Crystal & Case & Theory & Remark & Result \\
\hline
gas-phase reaction GeCl3(OiPr) → GeCl3(OH) + propene & - & CCSD(T)//PBE0-D3(BJ) & not checked against measurements & ΔrH(298 K) 66.3 kJ mol⁻¹ \\
gas-phase reaction Al(dmap)I2 → Al(dmap)I + I & dmap: 1-dimethylamino-2-propoxide & RPBE//PBE0-D3(BJ) & not checked against measurements & heat of reaction, ΔH, at 298 K 311.5 kJ mol⁻¹ \\
PtCl2(CO) + CH4 → PtH(CH3)Cl2(CO) (gas phase, oxidative addition) & - & PBE0-D3(BJ)//ωB97X-D3(BJ) & the same calculation in ωB97M-V missed its lab check on transition metals' reaction enthalpies; a species has a lower, rearranged form & reaction enthalpy ΔHr (298 K) 40.4 kJ mol⁻¹ \\
gas-phase reaction WOF4 → WF4 + O & - & PBE0-D3(BJ) & not checked against measurements & heat of reaction, ΔH, at 298 K 687.9 kJ mol⁻¹; reaction entropy at 298 K and 1 bar 152 J/(mol K) \\